DFT results

[HSE06] baddeleyite (zirconium(IV) oxide), La-on-Zr substitution neighboring a Nb-on-Zr substitution, charge +1, spin 1/2, about C1 symmetry, nucleus: Nb with 7 O at 1.87 to 2.30 Å, part of the defect, 4.65 Å from the atom with the most spin (remark: transition-metal guests' couplings missed their lab check; a lower, rearranged state exists): principal ⁹³Nb hyperfine value (smallest in size) = 0.09 MHz, principal ⁹³Nb hyperfine value (middle in size) = -0.45 MHz, principal ⁹³Nb hyperfine value (largest in size) = -0.60 MHz, core-polarization part of the isotropic ⁹³Nb hyperfine coupling = 0.01 MHz